formula  symmetry  method  theoretical bandgap [eV]
Na4P2S7  Fmm2  HSE06  3.5